Er at the Mg position (Er_{Mg}) in ordered Mg0.125Zn0.875Se (space group F-43m) (an ordered alloy) was studied in r2SCAN meta-GGA, where its shortest Er–Se bond length, q = +1 equals 2.68 angstrom and its off-center distance of the Er dopant, charge state +1 equals 0.04 angstrom.